Calculated properties

crystal & space group & functional & result \\
\hline
yttrium titanium aluminum carbide (Y$_3$Ti$_3$Al$_2$C$_2$) & P4mm, No. 99 & r²SCAN & calculated E$_{gap}$ 0.00 eV \\
TiSiC2 & P3m1 & GGA-PBEsol & cell volume per atom 11.6 Å3/atom \\